Ta<sub>6</sub>FeIr in No. 200 was studied in BEEF-vdW, where its ΔH<sub>f</sub> equals -0.24 eV atom⁻¹.
Within N12, NiCu<sub>5</sub>Al<sub>4</sub> in No. 8 (remark: doubtful: it includes the strain energy of another functional's geometry) is found to have a ΔH<sub>f</sub> of -0.20 eV atom⁻¹.
Ba3Sr5Mg in Imm2 was studied in DFT (r2SCAN), where its ΔH<sub>f</sub> equals 0.03 eV atom⁻¹.
Within hybrid DFT (HSE06), Ca<sub>2</sub>Pd<sub>2</sub>Ge in No. 15 (remark: doubtful: it includes the strain energy of another functional's geometry) is found to have a ΔH<sub>f</sub> of -0.86 eV atom⁻¹.
BaNi<sub>3</sub>P<sub>2</sub> in No. 12 was studied in WC (remark: doubtful: it includes the strain energy of another functional's geometry), where its ΔH<sub>f</sub> equals -0.74 eV atom⁻¹.
Within DFT (r2SCAN), Hf<sub>3</sub>ZrN<sub>3</sub> in No. 160 is found to have a ΔH<sub>f</sub> of -1.64 eV atom⁻¹.
SrBe<sub>2</sub>P<sub>2</sub> in No. 139 was studied in DFT-PBEsol, where its ΔH<sub>f</sub> equals -0.74 eV atom⁻¹.
Within DFT (r2SCAN), CoPd<sub>4</sub>Al<sub>5</sub> in No. 123 is found to have a ΔH<sub>f</sub> of -0.82 eV atom⁻¹.
Within DFT-PBEsol, Co<sub>4</sub>Ni<sub>3</sub> in No. 176 is found to have a ΔH<sub>f</sub> of -0.01 eV atom⁻¹.
Within DFT (LDA), a sheet of In<sub>2</sub>SSe<sub>2</sub> in No. 12 (layer count 1) (remark: doubtful: it includes the strain energy of another functional's geometry) is found to have a ΔH<sub>f</sub> of -0.47 eV atom⁻¹.
ordered W<sub>0.25</sub>Mo<sub>0.75</sub>S<sub>0.75</sub>Te<sub>1.25</sub> in No. 6 was studied in r2SCAN+rVV10+SOC (remark: doubtful: it includes the strain energy of another functional's geometry), where its ΔH<sub>f</sub> equals -0.50 eV atom⁻¹.
PtIBrCl in No. 5 was studied in DFT (r2SCAN), where its ΔH<sub>f</sub> equals -0.47 eV atom⁻¹.
Within TPSS, Na<sub>6</sub>AsPS<sub>8</sub> in No. 6 (remark: doubtful: it includes the strain energy of another functional's geometry) is found to have a ΔH<sub>f</sub> of -0.82 eV atom⁻¹.
Within DFT (LDA), Ti<sub>2</sub>W<sub>5</sub> in No. 166 is found to have a ΔH<sub>f</sub> of -0.10 eV atom⁻¹.
Within N12, TaIrCo in No. 194 is found to have a ΔH<sub>f</sub> of -0.50 eV atom⁻¹.
In3GaAl4Sb8 in Pm was studied in vdW-DF2, where its ΔH<sub>f</sub> equals -0.22 eV atom⁻¹.